First-principles data

Formula  Case  Functional  Remark  O 1s XPS binding energy shift (initial-state approximation) referenced to the mean of all O sites in the defect-free film [eV]  Initial-state ΔBE(O 1s) vs. the same atom without the defect [eV]
amorphous InGaZnO4 generated with a cooling rate of 270 K/ps  O atom (bonded to 3 In and 1 Ga; 3.49 Å from the defect) at an O vacancy with one H 3.0 Å away (charge -1; as H on metal; the missing O was bonded to 1 In, 1 Ga and 1 Zn; the metals nearest to the vacant site are Zn at 1.6 Å, In at 2.0 Å, Ga at 2.5 Å, Zn at 3.1 Å and Zn at 3.5 Å)  DFT-r2SCAN  not checked against measurements; a learned potential made the glass; it may ionize in a larger cell; metals trap two of the electrons, and in HSE06 such forms are almost never as stable as charge +1; includes a lasting rearrangement of the glass; without the cell's charged background, about 0.2 eV higher per unit of positive charge; with the core hole its sign may differ  0.04  0.13